Computed values

compound & case & theory & remark & result \\
\hline
gallium zinc oxide (amorphous, 1 Ga per 5 Zn) & Zn atom (bonded to 5 O; to 4 O without the defect; 3.67 Å from the defect) at interstitial H (charge -1; as H on metal; nearest metals Zn at 1.6 Å, Zn at 1.7 Å, Zn at 2.7 Å, Zn at 2.9 Å and Zn at 3.0 Å) & LAK on r2SCAN geometries & such values missed their lab check; a learned potential made the glass; usually not the lowest form at this charge; includes a lasting rearrangement of the glass; the sign means little, as η is near 1 & ⁶⁷Zn quadrupolar coupling constant C_Q 16.0 MHz \\
reaction ScBr* → Sc* + Br* on Sc/Si-terminated ScSi(010) (axes c < a < b) & - & r2SCAN+rVV10//rev-vdW-DF2 & this method puts whole depositions too far uphill & ΔE$_{rxn}$ (species adsorbed separately) 0.64 eV \\